Computed values

Crystal	Symmetry	Case	Method	Remark	Result
ClF3 on Si(100)-(2×1) with each dimer atom capped by a single Cl	-	coverage 0.85 per nm², intact	r²SCAN+rVV10	at best metastable, as a reacted form is lower in r2SCAN+rVV10	deformation energy of the surface 0.00 eV; deformation energy of the adsorbate 0.00 eV; interaction energy of the deformed adsorbate and surface -0.24 eV; nonlocal dispersion term of the adsorption energy -0.14 eV; zero-point energy change on adsorption 0.01 eV; highest harmonic wavenumber of the adsorbate 738 cm-1
RuAl	Pm-3m	Ni migration by the vacancy mechanism, on Al's site, paired with a vacancy of Al	RPBE on r²SCAN geometries	not checked against measurements; a lower, disordered structure isn't counted; an upper bound; activation energies built on it missed their lab check	migration barrier (in all three dimensions) 3.02 eV; top of the highest hop in which the guest moves (above the lowest guest-vacancy pair) 1.44 eV
interstitial O in amorphous Ga-Zn-O with an Ga/Zn atomic ratio of 1/5	-	-	DFT-HSE06	a learned potential made the glass; not checked against measurements, and a related check on crystals missed	standard deviation over sites of the transition level (0/-2) 0.11 eV; standard deviation over sites of the transition level above valence band (0/-2) 0.12 eV
Zn/Ti co-substituted wurtzite GaN with cation-site fractions of 8.33% Zn and 8.33% Ti	-	(0001) film at 0% biaxial strain, one quasi-random Ga40Zn4Ti4N48 cell	DFT-PBEsol	not checked against measurements	static permittivity perpendicular to c (at fixed strain) 11.10; static permittivity along c (at fixed strain) 13.12
H-covered Ge(001)-2×1, with one B atom as the first atom's partner in its dimer	-	reaction H* + H* → H2(g) (recombinative desorption) at neighbouring atoms of two dimers in one row (Ge-H and Ge-H), no H on B, 2.56 nm² cell	rev-vdW-DF2//r²SCAN+rVV10	not checked against measurements	reaction energy (to the separated products) 1.04 eV; reaction energy (to the adsorbed products, before desorption) 0.98 eV; desorption energy of the gaseous product 0.05 eV
splitting of surface-bound CO2 into surface-bound CO and one oxygen adatom on the molybdenum/silicon-terminated (110) face of tetragonal MoSi2	-	-	harmonic transition-state theory on rev-vdW-DF2	this method missed its lab check on barriers	log10 of the forward rate constant in s⁻¹ (200 °C) 10.8; log10 of the forward rate constant in s⁻¹ (300 °C) 11.3; log10 of the forward rate constant in s⁻¹ (400 °C) 11.6; log10 of the backward rate constant in s⁻¹ (300 °C, per site at unit coverages) -2.0; log10 of the reaction probability per collision from the gas (300 °C) 0.0
Ni diffusion along the Σ3 (111)[1-10] symmetric tilt grain boundary in bcc W	-	-	DFT-r2SCAN	this method missed its lab check	migration barrier of the Ni interstitial or interstitialcy (along [1-10]) 2.74 eV; migration barrier of the Ni interstitial or interstitialcy (along [11-2]) 2.74 eV
2H-WS2	P63/mmc	Cl on S's site, 2H polytype, at the measured lattice, charge +1	DFT-r2SCAN	such values missed their lab check, which had only other elements	initial-state W 4f binding-energy shift from the perfect crystal (mean over 3 atoms 2.5 Å from the defect's centre) 0.71 eV; initial-state S 2p binding-energy shift from the perfect crystal (mean over 6 atoms 3.2 Å from the defect's centre, the lower in value of 2 sorts there) 0.46 eV; initial-state S 2p binding-energy shift from the perfect crystal (one atom 3.2 Å from the defect's centre, the higher in value of 2 sorts there) 0.53 eV; initial-state S 2p binding-energy shift from the perfect crystal (mean over 3 atoms 3.5 Å from the defect's centre) 0.21 eV; initial-state W 4f binding-energy shift from the perfect crystal (mean over 2 atoms 4.0 Å from the defect's centre) 0.43 eV; initial-state S 2p binding-energy shift from the perfect crystal (mean over 4 atoms 4.5 Å from the defect's centre) 0.49 eV